DFT results

[r²SCAN+U] YAg3Ni4O12 (Im-3): mean atoms-in-molecules (AIM) basin volume for Ag = 12.9 Å3, mean atoms-in-molecules (AIM) basin volume for Y = 11.6 Å3, mean atoms-in-molecules (AIM) basin volume for Ni = 7.3 Å3, mean atoms-in-molecules (AIM) basin volume for O = 10.1 Å3
[HSE06] Fr₂AgScBr₆ (#225): calculated energy gap = 4.12 eV
[r2SCAN] Ir₂Cu₂Zn₅ (#2): σ_abs/V for a small spherical nanoparticle in water at λ = 400–700 nm = 16 μm²/μm³, σ_abs/V for a small spherical nanoparticle in water at λ = 700–1350 nm = 5.0 μm²/μm³
[r²SCAN + spin-orbit coupling] MgVCl₄ (#10): magnetocrystalline anisotropy K = 0.018 MJ/m³, MCA energy = 0.014 meV per magnetic atom
[r2SCAN] fluorite-type PtIn₂: intraband plasma frequency = 8.03 eV, Fermi velocity vF (rms) = 12.1 ×10⁵ m/s, product of resistivity and mean free path = 9.48 ×10⁻¹⁶ Ω m²
[r2SCAN] Bi₂TiO₅ (#15): 6s orbital population per Bi atom (occupied states) = 1.8, barycentre of the filled part of the Bi 6s band referenced to the valence band edge Ev = -8.03 eV, 6p orbital population per Bi atom (occupied states) = 1.3, barycentre of the filled part of the Bi 6p band referenced to the valence band edge Ev = -3.74 eV, 3d orbital population per Ti atom (occupied states) = 2.1, barycentre of the filled part of the Ti 3d band referenced to the valence band edge Ev = -3.04 eV
[r²SCAN+rVV10 shifted to the HSE06 gap] Rb₄Au₂BiSb (#38): index of refraction for a-polarized light (589 nm) = 3.94, RI at 589 nm (along b) = 3.03, refractive index n in the crystallographic c direction at λ = 589 nm = 4.21
[r2SCAN] FeIr6Ga5 (Immm): density = 15.7 g/cm^3
[r²SCAN+rVV10] IrCl₄F₆ (#14): C46 = 0.0 GPa
[r2SCAN] Ruddlesden-Popper Sr₂TiO₄ (#139): Ti quadrupolar coupling magnitude = 2.46 MHz, highest nuclear quadrupole resonance frequency of titanium = 0.526 MHz
[r²SCAN+U] 3R-AgCrO₂: electron effective mass m* = 0.90 m_e
[r²SCAN+rVV10] monoclinic SF₆: E_above_hull = 0.0 meV/atom, cohesive energy per atom = 3.16 eV/atom, density = 2.93 g/cm^3 [experimental value: SF6 (phase not stated): density = 2.51 g/cm³ (solid)]
[r2SCAN] Ni6IrCu2 (C2/m): magnetization = 0.45 T, P(EF) = -65 %
[r2SCAN] V₃W₃Al₂ (#155): Curie transition temperature = 36 K, T_MFA = 41 K, Weiss temperature θW = 41 K, magnon bandwidth W = 124 meV
[r²SCAN+rVV10] RbNaScCl₅ (#15): volume = 28.4 Å³ per atom
[r2SCAN] HfZrTiNiPd₃As₄ (#6): DOS at EF = 0.097 per eV per atom
[r²SCAN+U+rVV10] Cs₃K₃MnCl₈ (#166): hole effective mass mh* in the (001) plane = 28 m_e
[r2SCAN] Cm₆ReO₁₂ (#148): Cm spin moment magnitude (with SOC) = 6.10 μ_B, magnitude of the spin contribution to the rhenium magnetic moment in the presence of SOC = 0.38 μ_B
[r²SCAN+rVV10] Ba2Au4InBi3 (P-4m2): 5p orbital population per In atom (occupied states) = 2.3, EF-referenced center of mass of the occupied In 5p partial DOS = -2.74 eV, 6s orbital population per Bi atom (occupied states) = 1.8, EF-referenced center of mass of the occupied Bi 6s partial DOS = -11.20 eV, 6p orbital population per Bi atom (occupied states) = 3.8, EF-referenced center of mass of the occupied Bi 6p partial DOS = -3.12 eV
[r²SCAN+rVV10] C₇H₅N₃O₂ (#2): C11 = 17.7 GPa, C12 = 9.5 GPa, C13 = 9.8 GPa, C22 = 16.2 GPa, C23 = 18.4 GPa, C33 = 53.5 GPa
[r2SCAN] LaRuRh₂B (#123): ε2^inter(0.5 eV) = 38, ε2^inter(0.75 eV) = 30, ε2^inter(1 eV) = 18, ε2^inter(1.25 eV) = 17, ε2^inter(1.5 eV) = 17, ε2^inter(2 eV) = 17
[r2SCAN] FeCoIr (#107): wavelength at the reflectance minimum = 460 nm, minimum reflectance of the dip = 48 %
[r2SCAN] YNi₂Cu₃ (#191): hyperbolic window width = 0.00 eV, mean ε2 over 800–2500 nm (interband only, no Drude term) = 50
[r²SCAN+rVV10 shifted to the HSE06 gap] Ra₂PuS₆ (#137): calculated onset energy in excess of the band gap Eg = 0.01 eV, lowest photon energy with direct absorption coefficient α_dir ≥ 10 μm⁻¹ = 1.76 eV, direct-transition absorption coefficient α(589 nm) = 15 per μm, photovoltaic efficiency limit of a 0.5 μm film from direct optical transitions = 30.8 %
[r2SCAN] Na₂SrPuS₄ (#10): net magnetic moment μ = 0.50 Bohr magnetons per atom
[r²SCAN+rVV10] SrLaAgSe2S (Cmcm): effective hole mass parallel to a = 0.92 m_e, hole effective mass along b = 1.3 m_e, m*h,∥c = 1.6 m_e
[HSE06] MnTi6S12 (C2/m): calculated energy gap = 0.00 eV
[r²SCAN+U] LaInMo₂O₈ (#164): In quadrupolar coupling magnitude = 83.8 MHz, highest nuclear quadrupole resonance frequency of indium = 14.0 MHz, molybdenum electric field gradient (Vzz) = 0.121 ×10²¹ V/m², EFG asymmetry (Mo) = 0.00, Mo quadrupolar coupling magnitude = 0.064 MHz, highest nuclear quadrupole resonance frequency of molybdenum = 0.019 MHz
[r2SCAN] CaIn₃Sn (#63): bandgap calculated with spin–orbit coupling (SOC) = 0.00 eV
[r2SCAN] Ag3Zn12Al (P4/mmm): mean atoms-in-molecules (AIM) basin volume for Ag = 17.8 Å3, mean atoms-in-molecules (AIM) basin volume for Zn = 14.3 Å3, mean atoms-in-molecules (AIM) basin volume for Al = 12.1 Å3
[HSE06] V₂P₃O₁₀ (#11): maximum absolute local magnetic moment on V (atomic-sphere integration) = 1.86 μ_B
[r²SCAN + spin-orbit coupling] Cs₃CaHg₂F₉ (#164): r²SCAN bandgap including SOC = 2.66 eV